Crystal; Symmetry; Method; Formation energy from the elements [eV atom⁻¹]
AlWC2; P-6m2; GGA-PBEsol; 0.20
tetragonal Al2InN2Sb; No. 119; GGA-PBE; -0.13